First-principles data

We ran PBEsol on Br6CdSbTl (P312) and found that its direction-averaged hole mass mh (harmonic mean) is 1.895 mₑ, its G_VRH is 5.43 GPa, its E_VRH is 14.66 GPa, its elastic constant C11 is 30.16 GPa and its elastic constant C12 is 17.91 GPa.
When Al2BaO6Zr (R-3) is calculated with r2SCAN (remark: doubtful), the direction-averaged hole mass mh (harmonic mean) is 2.286 mₑ.
We ran LDA on C5H10N2Te2 (C2/c) and found that its direction-averaged hole mass mh (harmonic mean) is 1.026 mₑ.
We ran r2SCAN on Li2MgS4Sn (I-4) and found that its direction-averaged hole mass mh (harmonic mean) is 0.847 mₑ.
When C12H9NOS2 (P21/c) (at 2 GPa) is calculated with r2SCAN, the direction-averaged hole mass mh (harmonic mean) is 1.460 mₑ.
We ran vdW-DF-C09 on GaAl4P5 (I-4m2) (on the lattice of GaAl4As5) and found that its direction-averaged hole mass mh (harmonic mean) is 0.279 mₑ.
When H8Si (I-4m2) (at 0.5 GPa) is calculated with vdW-DF-C09, the direction-averaged hole mass mh (harmonic mean) is 3.024 mₑ.
When Br3Cs2I2In3 (C2/m) is calculated with LDA, the direction-averaged hole mass mh (harmonic mean) is 0.754 mₑ.
We ran r²SCAN+D3(BJ) on C4H12F4O2Se2Sn2 (P-1) (-1.2% uniaxial deformation along [100]) and found that its direction-averaged hole mass mh (harmonic mean) is 2.360 mₑ.
When W3MoS7Te (P3m1) is calculated with GFN1-xTB (tight binding) (remark: doubtful: it relaxed to a cell whose proportions differ from the given one's by over 8%), the direction-averaged hole mass mh (harmonic mean) is 1.093 mₑ, the G_VRH is 38.91 GPa, the E_VRH is 97.55 GPa, the elastic constant C11 is 200.7 GPa and the elastic constant C12 is 27.59 GPa.
When C8H14O6Se2 (P-1) is calculated with r²SCAN+D3(BJ) (remark: doubtful), the direction-averaged hole mass mh (harmonic mean) is 3.896 mₑ.
We ran r²SCAN+D4 on C6H6N2O4Se (Cc) and found that its direction-averaged hole mass mh (harmonic mean) is 2.679 mₑ.
We ran r2SCAN on MgCdS2 (P3m1) (-1% biaxial strain in the (10-10) plane) and found that its direction-averaged hole mass mh (harmonic mean) is 0.607 mₑ, its energy relative to the unstrained structure is 1.229 meV atom⁻¹ and its mean biaxial stress (tension positive) is -0.819 GPa.
When gallium(III) sulfide (I41md) (+2% uniaxial deformation along [001]) is calculated with r2SCAN, the direction-averaged hole mass mh (harmonic mean) is 0.679 mₑ, the energy relative to the unstrained structure is 1.421 meV atom⁻¹ and the uniaxial stress (+ tensile, − compressive) is 1.078 GPa.
When C38H22 (P21/c) (at 2 GPa) is calculated with non-SCC DFTB+LJ (tight binding) (remark: doubtful), the direction-averaged hole mass mh (harmonic mean) is 7.879 mₑ.
When Pb3MgSe4 (R-3m) (-0.75% uniaxial strain along [1-100]) is calculated with r2SCAN, the direction-averaged hole mass mh (harmonic mean) is 0.176 mₑ, the energy relative to the unstrained structure is 0.293 meV atom⁻¹ and the uniaxial stress (+ tensile, − compressive) is -0.439 GPa.